DFT results

Within r2SCAN, hexagonal Zr3LaN4 (P63/mmc) is found to have an imaginary dielectric function ε2 (interband only) at 0.5 eV of 101, an imaginary dielectric function ε2 (interband only) at 0.75 eV of 29, an imaginary dielectric function ε2 (interband only) at 1 eV of 15, an imaginary dielectric function ε2 (interband only) at 1.25 eV of 13, an imaginary dielectric function ε2 (interband only) at 1.5 eV of 8.7 and an imaginary dielectric function ε2 (interband only) at 2 eV of 2.1.